First-principles data

According to r²SCAN, the Sn_Mg defect (next to 2 Cu, 2 La and 8 Mg) in CuLaMg₄ (P6̄2m, hexagonal) (sublattice concentration 1/24) (remark: doubtful) has a substitution energy of -1.20 eV.
At the HSE06 level, the Li_Pd defect (next to 11 Ag and 1 Pd) in Ag₁₃Pd₃ (Amm2, orthorhombic) (sublattice concentration 1/6) (remark: doubtful: it includes the strain energy of another functional's geometry) shows a substitution energy of -0.07 eV.
According to GGA-PBEsol, the Ni_Ru defect in Co₃Ru₃MoW (P6̄m2, hexagonal) (sublattice concentration 1/9) has a substitution energy of -0.24 eV.
At the OFR2 level, the Ti_Ge defect in Bi₂Ge₃O₉ (P6₃/m, hexagonal) (sublattice concentration 1/6) (remark: doubtful: it includes the strain energy of another functional's geometry) shows a substitution energy of -4.12 eV.
According to r²SCAN, the Br_I defect in Sr₂OI₂ (Ibam, orthorhombic) (sublattice concentration 1/12) has a substitution energy of -0.54 eV.
At the HSE06 level, the Ni_Cr defect (site 1 of 2) in CrMoC₂ (P3̄m1, trigonal) (sublattice concentration 1/8) shows a substitution energy of 1.19 eV.
At the r2SCAN+SOC level, Sb substituting for Zn in Ti2ZnN (P63/mmc) (1 in 8) (remark: doubtful: it includes the strain energy of another functional's geometry) shows a substitution energy of -1.16 eV.
At the LDA level, the As_S defect in Sc₂GeS (R3̄m, rhombohedral) (sublattice concentration 1/7) (remark: doubtful: it includes the strain energy of another functional's geometry) shows a substitution energy of 1.66 eV.
According to PET-OMat-S (machine-learned potential), the Ga_Sn defect (next to 4 Si) in ordered Sn₀.₃₇₅Ge₀.₃₇₅Si₀.₂₅ (Pmm2, orthorhombic) (sublattice concentration 1/12) has a substitution energy of -0.17 eV.
At the PET-OMat-S (machine-learned potential) level, the Sn_In defect (4-fold site) in ordered In₁.₅Al₀.₅Se₃ (Cm, monoclinic) (sublattice concentration 1/12) (remark: doubtful: it includes the strain energy of another functional's geometry) shows a substitution energy of 0.42 eV.
According to PET-OMAD-S (machine-learned potential), the Pb_Al defect (next to 1 Au and 3 Ge) in Al₄AuCaGe₂ (R3̄m, rhombohedral) (sublattice concentration 1/16) has a substitution energy of 1.14 eV.
According to MACE-MPA-0 (machine-learned potential), the Au_Pd defect in Pd₂MgCaSi₂ (P3̄m1, trigonal) (sublattice concentration 1/18) has a substitution energy of 0.44 eV.
According to MACE-MPA-0+D3(BJ) (machine-learned potential), the Ga_Cd defect in CdCs₂S₂ (Ibam, orthorhombic) (sublattice concentration 1/6) has a substitution energy of -0.29 eV.
At the r²SCAN level, the Co_Si defect (next to 3 Ge and 1 Sn) in ordered Si₀.₅Ge₀.₂₅Sn₀.₂₅ (R3̄m, rhombohedral) (sublattice concentration 1/16) shows a substitution energy of 1.72 eV.
At the r2SCAN+SOC level, Mo substituting for Ta in a sheet of PtTa2Se6 (1 in 6) (remark: doubtful: it includes the strain energy of another functional's geometry) shows a substitution energy of 1.46 eV.
At the TM level, the Sb_As defect in AsP₃ (R3, rhombohedral) (sublattice concentration 1/18) (remark: doubtful: it includes the strain energy of another functional's geometry) shows a substitution energy of 0.17 eV.
At the HSE06 level, Sr substituting for La (site 1 of 2) in CaLa2Ir (R3m) (1 in 14) shows a substitution energy of 0.72 eV.
According to vdW-DF3-opt1, the Pt_Pd defect in PdCs₂H₂ (Pnnm, orthorhombic) (sublattice concentration 1/6) (remark: doubtful: it includes the strain energy of another functional's geometry) has a substitution energy of -0.35 eV.
According to PET-OMat-S (machine-learned potential), Te substituting for I (3-fold site) in SrI2 (Pbca) (1 in 16) has a substitution energy of 1.97 eV.
At the r²SCAN level, the Y_La defect in Al₃Ag₂La (P6/mmm, hexagonal) (sublattice concentration 1/9) shows a substitution energy of 0.36 eV.
At the r²SCAN level, the Pt_Ni defect in NiCr₃ (Pm3̄n, cubic) (sublattice concentration 1/8) shows a substitution energy of -0.40 eV.
According to r²SCAN, the Te_As defect in MgSiPAs (I2₁2₁2₁, orthorhombic) (sublattice concentration 1/10) has a substitution energy of 1.33 eV.
At the r²SCAN level, the Co_Cu defect in CuRh₂Zr (Fm3̄m, cubic) (sublattice concentration 1/8) (remark: doubtful: the run may have ended in a false, metastable or unconverged electronic or spin state) shows a substitution energy of 0.39 eV.
According to r2SCAN+D3(BJ)-ATM, Ti substituting for Ga in Ga2Te3 (I41md) (1 in 12) (remark: doubtful: it includes the strain energy of another functional's geometry) has a substitution energy of -0.01 eV.
At the optB88-vdW level, As substituting for O in Rb3WO3F3 (R3) (1 in 9) (remark: doubtful: it includes the strain energy of another functional's geometry) shows a substitution energy of 6.10 eV.
At the MACE-MPA-0 (machine-learned potential) level, the I_Te defect (next to 4 Zn) in Zn₄Mg₂Se₃Te₃ (Cm, monoclinic) (sublattice concentration 1/9) shows a substitution energy of 0.16 eV.
At the HSE06 level, the P_N defect (site 5 of 5) in Zr₂Hf₆CN₇ (Pmmm, orthorhombic) (sublattice concentration 1/14) shows a substitution energy of 3.14 eV.
At the r²SCAN level, the Ca_Sn defect in A15 SnNb₃ (sublattice concentration 1/8) shows a substitution energy of 3.67 eV.
At the rev-vdW-DF2 level, I substituting for S in NbS (P-3m1) (1 in 18) (remark: doubtful: it includes the strain energy of another functional's geometry) shows a substitution energy of 3.79 eV.
At the PET-MAD-S 1.6 (machine-learned potential) level, the Si_C defect in Hf₄C₂SbTe (P6̄m2, hexagonal) (sublattice concentration 1/8) shows a substitution energy of 1.91 eV.
At the r²SCAN level, the Pb_Sn defect in SnY₂Te₄ (P1̄, triclinic) (sublattice concentration 1/5) shows a substitution energy of -0.59 eV.
At the HSE06 level, the Pd_Cu defect (site 1 of 2) in Cu (C2/m, monoclinic) (sublattice concentration 1/27) (remark: doubtful: it includes the strain energy of another functional's geometry) shows a substitution energy of -0.70 eV.